Simulation summary

1. Sr2Ni2O5 (space group Pbam): r2SCAN meta-GGA maximum local moment m_max 0.84 Bohr magnetons, magnetisation μ_0M 0.00 T, Fermi-level spin polarization magnitude 0.0 %, ferromagnetic stabilization energy relative to the lowest competing magnetic order -8 meV per magnetic atom
2. FeRuO4 (space group Cmmm): r2SCAN+U maximum local moment m_max 3.87 Bohr magnetons, magnetisation μ_0M 0.40 T, Fermi-level spin polarization magnitude 9 %
3. orthorhombic HfWF₃ (space group Pmmm, No. 47): r2SCAN meta-GGA maximum local moment m_max 1.27 Bohr magnetons, magnetisation μ_0M 0.00 T, Fermi-level spin polarization magnitude 0.0 %
4. monoclinic Li₂NiAlO₄ (space group P2/m, No. 10): r2SCAN+U maximum local moment m_max 1.66 Bohr magnetons, magnetisation μ_0M 0.00 T, ferromagnetic stabilization energy relative to the lowest competing magnetic order -2 meV per magnetic atom
5. orthorhombic LaGdPdTe₃ (space group Cmcm, No. 63): r2SCAN meta-GGA maximum local moment m_max 7.02 Bohr magnetons, magnetisation μ_0M 0.47 T, ferromagnetic stabilization energy relative to the lowest competing magnetic order 0.0 meV per magnetic atom
6. trigonal AgMnSbO₆ (space group P312, No. 149): DFT (PBE) maximum local moment m_max 1.87 Bohr magnetons, magnetisation μ_0M 0.14 T, Fermi-level spin polarization magnitude 62 %, ferromagnetic stabilization energy relative to the lowest competing magnetic order 38 meV per magnetic atom
7. Ca2MnO3 (space group C2/m): r2SCAN+U maximum local moment m_max 4.33 Bohr magnetons, magnetisation μ_0M 0.00 T, ferromagnetic stabilization energy relative to the lowest competing magnetic order -5 meV per magnetic atom
8. tetragonal Cs₂AgCuF₆ (space group I4/mmm, No. 139): r2SCAN meta-GGA maximum local moment m_max 1.08 Bohr magnetons, magnetisation μ_0M 0.00 T
9. monoclinic FeCr₂Se₄ (space group C2/m, No. 12): r2SCAN meta-GGA maximum local moment m_max 3.40 Bohr magnetons, magnetisation μ_0M 0.00 T, ferromagnetic stabilization energy relative to the lowest competing magnetic order -25 meV per magnetic atom; vs lab value: ordered moment 3.4 μB (monoclinic, for Fe, neutron diffraction)
10. monoclinic NaTcSi₂O₆ (space group C2/c, No. 15): r2SCAN meta-GGA (remark: the magnetic order is undecided) maximum local moment m_max 1.25 Bohr magnetons, magnetisation μ_0M 0.21 T, ferromagnetic stabilization energy relative to the lowest competing magnetic order 0.0 meV per magnetic atom
11. triclinic CdFeF₆ (space group P-1, No. 2): r2SCAN+U maximum local moment m_max 3.35 Bohr magnetons, magnetisation μ_0M 0.43 T, ferromagnetic stabilization energy relative to the lowest competing magnetic order 4 meV per magnetic atom
12. hexagonal Zr₂V₃Fe (space group P6₃/mmc, No. 194): r2SCAN meta-GGA maximum local moment m_max 2.04 Bohr magnetons, magnetisation μ_0M 0.00 T, Fermi-level spin polarization magnitude 0.0 %